## ZrPt2Si2 [P4/nmm]
PBEsol results
bulk modulus K: 197 GPa

## CaZrIr4Si4 [No. 123]
TM results
electronic DOS in a window of about ±0.4 eV centered on the Fermi energy: 0.302 states/eV per atom

## Y2CoS2Te2O14 [No. 2]
r²SCAN results
largest on-site spin moment: 2.640 μ_B

## CdHg2Zn3Te6 [No. 8], neutral Hg interstitial (Hg_{i}), simulation box of 36 atoms
PBEsol results
calculated maximum bandgap in the neighbourhood of the Fermi energy: 0.290 eV
calculated HOMO-LUMO gap: 0.290 eV

## PdNi3B2 [Fmm2]
WC results
calculated band gap: 0.0 eV

## TiAu4 [No. 87], Hf substituting for Au (Hf_{Au}), 25% Hf-doped
AM05 results
electronic DOS in a window of about ±0.4 eV centered on the Fermi energy: 0.768 states/eV per atom

## Ti6ZnBi [No. 200], Ge substituting for Bi (Ge_{Bi}), 1 in every 4 substituted
HSE06 results
ΔE_sub: -1.4 eV

## In2Te3 [No. 12], two-dimensional crystal, thickness of 2 layers
r2SCAN+D3(BJ) results
cleaving energy: 0.3 J/m²